DFT results

We ran r2SCAN meta-GGA on an In atom (bonded to 6 O; 3.83 Å from the defect) at an O vacancy (charge 0; the missing O was bonded to 2 Ga and 1 Zn; nearest metals Zn at 1.3 Å, Ga at 1.6 Å, Ga at 1.7 Å, Ga at 3.5 Å and In at 3.8 Å) in a-InGaZnO4 at a low density of 4.75 g/cm³ (remark: such values missed their lab check, which had only other elements; a learned potential made the glass) and found that its C_Q(¹¹⁵In) is 91 MHz and its electric field gradient asymmetry parameter is 0.67.